Simulation summary

We ran r2SCAN-D4//ωB97X-D3(BJ) on gaseous AsH(iPr) (name: hydrido(isopropyl)arsenic) (remark: not checked against measurements) and found that its vertical ionization potential is 8.50 eV, its adiabatic ionization energy (AIE) including structural rearrangement of the cation is 7.80 eV, its E(neutral) − E(anion) with both at the neutral equilibrium geometry is 0.89 eV, its adiabatic electron affinity (AEA) is 0.98 eV and its anion vertical electron detachment energy (VEDE) is 0.97 eV.

We ran CCSD(T)//ωB97X-D3(BJ) on gaseous InMe (name: methylindium) (remark: not checked against measurements) and found that its vertical ionization potential is 7.60 eV and its IP_ad is 7.42 eV.